At the SCAN+rVV10 level, TiIrZn2 (F-43m) shows an electronic density of states near the Fermi level (within about 0.2 eV) of 0.692 states/eV per atom and a Fermi velocity averaged over the Fermi surface of 3.546 10⁵ m/s.
At the DFT-r2SCAN level, SrTiPt2Ga (I-4m2) shows a mass density of 9.838 g/cc, a ⟨d_NN⟩ of 2.720 Å, a lattice parameter a of 4.166 Å, a c-axis lattice parameter of 11.58 Å and an average nearest-neighbor distance at the 4-coordinate Ga site of 2.589 Å.